Calculations on the neutral B vacancy (next to 5 B and 1 C) in rhombohedral boron carbide (30-atom supercell) with PBEsol yield a mean radial displacement of the defect's first coordination shell (positive outward) of 0.063 angstrom and a largest atomic shift in the host crystal of 0.181 angstrom.
With HSE06, we obtain for the (1 0 1) surface plane of tetragonal platinum(II) sulfide (P4_2/mmc) (film thickness 18.1 Å) an EA of 4.72 eV.